Calculated properties

r²SCAN+rVV10 predicts that orthorhombic Ac2NI2Cl [Ibam] has a mean on site force constant (Ac) of 143 N/m, a mean on site force constant (N) of 144 N/m, a mean on site force constant (I) of 45 N/m and a mean on site force constant (Cl) of 76 N/m.